Computed values

Crystal  Case  Theory  Remark  Result
CHCHCHCHCHO + O → CHCHCCHCHO + OH reaction with all species adsorbed on Ru(0001)  -  rev-vdW-DF2  -  C-H bond length in the transition state (breaking bond) 1.54 Å; d(H–O) at the transition state for the incipient bond 1.31 Å; abs(ν_imag) at the TS, rigid slab 1646 cm-1; net Bader charge of the adsorbate at the transition state -1.66 e; zero-point energy correction to the forward activation energy -0.14 eV
elementary step CH3CH2CH2CH2* + * → CH3CH2CH2CH* + H* on Pt(111)  -  rev-vdW-DF2  -  C-H bond length in the transition state (breaking bond) 1.51 Å; abs(ν_imag) at the TS, rigid slab 712 cm-1; net Bader charge of the adsorbate at the transition state 0.10 e; zero-point energy correction to the forward activation energy -0.12 eV
the reaction cyclo[CH2CH2CHCHCH]* → CpH* + H* on Si-terminated CoSi2(111)  -  rev-vdW-DF2  -  C-H bond length in the transition state (breaking bond) 1.75 Å; abs(ν_imag) at the TS, rigid slab 450 cm-1; net Bader charge of the adsorbate at the transition state -0.30 e; zero-point energy correction to the forward activation energy -0.19 eV
formation of cyclo[C(CH3)CH2CH2CH2CH2CH2]* and H* from cyclo[CH(CH3)CH2CH2CH2CH2CH2]* on the Mo(110) facet  -  rev-vdW-DF2  -  C-H bond length in the transition state (breaking bond) 1.60 Å; abs(ν_imag) at the TS, rigid slab 893 cm-1; net Bader charge of the adsorbate at the transition state -0.44 e; zero-point energy correction to the forward activation energy -0.18 eV
C2H5 + O → CH3CH + OH reaction with all species adsorbed on Co(0001)  -  rev-vdW-DF2  -  C-H bond length in the transition state (breaking bond) 1.47 Å; d(H–O) at the transition state for the incipient bond 1.26 Å; abs(ν_imag) at the TS, rigid slab 1569 cm-1; net Bader charge of the adsorbate at the transition state -1.11 e; zero-point energy correction to the forward activation energy -0.12 eV
reaction Ru(Me-amd)2(CO)2* → Ru(CH3NC(CH3)NCH2)(Me-amd)(CO)2* + H* on Al-terminated RuAl(100)  Me-amd: N,N'-dimethylacetamidinate  rev-vdW-DF2  -  C-H bond length in the transition state (breaking bond) 1.48 Å; abs(ν_imag) at the TS, rigid slab 1355 cm-1; net Bader charge of the adsorbate at the transition state -2.71 e; zero-point energy correction to the forward activation energy -0.18 eV
CH2CHCHC* dissociation to CHCHCHC* + H* on the Al3Sc(111) surface exposing both Al and Sc  -  rev-vdW-DF2  -  C-H bond length in the transition state (breaking bond) 1.61 Å; abs(ν_imag) at the TS, rigid slab 754 cm-1; net Bader charge of the adsorbate at the transition state -2.90 e; zero-point energy correction to the forward activation energy -0.14 eV
the reaction CH3CH2CH* → CH3CH2C* + H* on Al-terminated θ-CuAl2(001)  -  rev-vdW-DF2  the surface itself rearranges  C-H bond length in the transition state (breaking bond) 1.60 Å; abs(ν_imag) at the TS, rigid slab 1176 cm-1; net Bader charge of the adsorbate at the transition state -2.08 e; zero-point energy correction to the forward activation energy -0.19 eV
the reaction CH3OH* → CH2OH* + H* on Si-terminated NbSi2(10-12)  -  rev-vdW-DF2  -  C-H bond length in the transition state (breaking bond) 1.72 Å; abs(ν_imag) at the TS, rigid slab 557 cm-1; net Bader charge of the adsorbate at the transition state -0.48 e; zero-point energy correction to the forward activation energy -0.17 eV
CH3 + O → CH2 + OH reaction with all species adsorbed on Cu(111)  -  rev-vdW-DF2  -  C-H bond length in the transition state (breaking bond) 1.43 Å; d(H–O) at the transition state for the incipient bond 1.25 Å; abs(ν_imag) at the TS, rigid slab 1563 cm-1; net Bader charge of the adsorbate at the transition state -1.15 e; zero-point energy correction to the forward activation energy -0.15 eV
C2H5* dissociation to CH3CH* + H* on the IrAl(110) surface exposing both Al and Ir  -  rev-vdW-DF2  -  C-H bond length in the transition state (breaking bond) 1.56 Å; abs(ν_imag) at the TS, rigid slab 672 cm-1; net Bader charge of the adsorbate at the transition state -0.25 e; zero-point energy correction to the forward activation energy -0.15 eV
C2H4* decomposition to CH2CH* + H* over Mo/N-terminated β-Mo2N(001)  -  rev-vdW-DF2  -  C-H bond length in the transition state (breaking bond) 1.74 Å; abs(ν_imag) at the TS, rigid slab 701 cm-1; net Bader charge of the adsorbate at the transition state -0.96 e; zero-point energy correction to the forward activation energy -0.12 eV
CCCHCC* dissociation to CCCCC* + H* on the CoAl(110) surface exposing both Al and Co  -  rev-vdW-DF2  -  C-H bond length in the transition state (breaking bond) 1.61 Å; abs(ν_imag) at the TS, rigid slab 1242 cm-1; net Bader charge of the adsorbate at the transition state -2.26 e; zero-point energy correction to the forward activation energy -0.19 eV
reaction EtCpH* → (EtCp)* + H* on Si-terminated IrSi(011) (axes b < a < c)  EtCpH: 1-ethylcyclopentadiene  rev-vdW-DF2  -  C-H bond length in the transition state (breaking bond) 1.30 Å; abs(ν_imag) at the TS, rigid slab 469 cm-1; net Bader charge of the adsorbate at the transition state -0.84 e; zero-point energy correction to the forward activation energy -0.16 eV
reaction Rh(MeCp)* + O* → Rh(cyclo[C(CH2)CHCHCHCH])* + OH* on Rh(111)  -  rev-vdW-DF2  the barrier may be too low, as DFT didn't follow the whole path  C-H bond length in the transition state (breaking bond) 1.62 Å; d(H–O) at the transition state for the incipient bond 1.07 Å; abs(ν_imag) at the TS, rigid slab 206 cm-1; net Bader charge of the adsorbate at the transition state -0.34 e; zero-point energy correction to the forward activation energy -0.12 eV
C2H2* → CHC* + H* on Si-precovered Ni/Si-terminated NiSi(111) (13.0 Si/nm²)  supercell area of 1.16 nm²  rev-vdW-DF2  -  C-H bond length in the transition state (breaking bond) 1.94 Å; abs(ν_imag) at the TS, rigid slab 777 cm-1; net Bader charge of the adsorbate at the transition state -3.04 e; zero-point energy correction to the forward activation energy -0.18 eV